* ordered Mg₀.₇₅Zn₀.₂₅O(010) surface (C2/m), 4.5 Å film: MACE-MPA-0+D3(BJ) (machine-learned potential) γ_surf 2.4 J/m²
* monoclinic Bi₂Pd(001) surface, 22.4 Å film: SevenNet-l3i5 (machine-learned potential) γ_surf 0.3 J/m²
* Au₂Mn(001) surface (I4/mmm), 17.4 Å film: PBE (remark: doubtful: it includes the strain energy of another functional's geometry) γ_surf 1.2 J/m²
* monoclinic CoSb2 (P21/c), (001) surface, 11.5 Å film: PBE (remark: doubtful: it includes the strain energy of another functional's geometry) γ_surf 0.8 J/m²
* H-BLaO₃(010) surface (P2₁/m), 5.1 Å film: PBE γ_surf 0.9 J/m²
* AlInPSb(112̄0) surface (R3m), 8.4 Å film: PBE (remark: doubtful: it includes the strain energy of another functional's geometry) γ_surf 0.3 J/m²
* TaNbAsP (Imm2), (010) surface, 3.4 Å film: PBE γ_surf 1.8 J/m²
* BiNa₃(110) surface (Fm3̄m), 10.7 Å film: r2SCAN (remark: doubtful: it includes the strain energy of another functional's geometry) γ_surf 0.4 J/m²
* BiSbSe₃(100) surface (Pnma), 17.4 Å film: PBE (remark: doubtful: the cell may not be fully relaxed) γ_surf 0.0 J/m²
* CNNbTa(010) surface (Cm), 6.0 Å film: r2SCAN (remark: doubtful: it includes the strain energy of another functional's geometry) γ_surf 2.9 J/m²
* CCaN₂(112̄0) surface (R3̄m), 7.4 Å film: MACE-MPA-0 (machine-learned potential) γ_surf 0.7 J/m²
* alpha-Ti(0001) surface, 4.6 Å film: r2SCAN (remark: doubtful: it includes the strain energy of another functional's geometry) γ_surf 2.1 J/m²; vs experiment: Ti (P63/mmc): mean surface energy 1.7 J/m²
* V4GaS8 (F-43m), (001) surface, 4.8 Å film: PBEsol γ_surf 0.4 J/m²
* phi-AgIn₂(101) surface (I4/mcm), 4.5 Å film: PBE γ_surf 0.5 J/m²
* chalcopyrite BeN₂Si(110) surface, 5.8 Å film: rSCAN (remark: doubtful: it includes the strain energy of another functional's geometry) γ_surf 2.6 J/m²
* TiW(100) surface (Cmmm), 6.3 Å film: r2SCAN+SOC (remark: doubtful: it includes the strain energy of another functional's geometry) γ_surf 2.9 J/m²
* α-F₂Pb(010) surface, 7.7 Å film: PW91 (remark: doubtful: it includes the strain energy of another functional's geometry) γ_surf 0.2 J/m²
* rock salt SbSc(001) surface (Fm3̄m), 14.7 Å film: PET-OMat-S (machine-learned potential) γ_surf 0.5 J/m²
* B2 CoFe(110) surface (Pm3̄m), 10.0 Å film: PBE γ_surf 2.3 J/m²
* NbS₄V(010) surface (Cmmm), 4.1 Å film: vdW-DF-cx (remark: doubtful: it includes the strain energy of another functional's geometry) γ_surf 0.9 J/m²
* L10 FeNi(110) surface, 8.8 Å film: PET-OMat-S (machine-learned potential) γ_surf 2.5 J/m²
* t-HfO₂(100) surface, 5.4 Å film: PBEsol γ_surf 1.9 J/m²
* Al₂Ga(100) surface (C2/m), 7.0 Å film: LDA (remark: doubtful: it includes the strain energy of another functional's geometry) γ_surf 0.8 J/m²
* ordered HgS₀.₅Se₀.₅(101̄0) surface (P6₃mc), 11.3 Å film: Stillinger-Weber (force field) γ_surf 0.5 J/m²